Computed values

| Compound | Symmetry | Functional | Result |
|---|---|---|---|
| Ti5Ru | P4/mmm | LDA | density of states within about 0.2 eV of the Fermi level 1.408 states/eV per atom |
| BeZn5S3Te3 | P3m1, trigonal | PET-OMAD-S (machine-learned potential) | bulk modulus 60 GPa |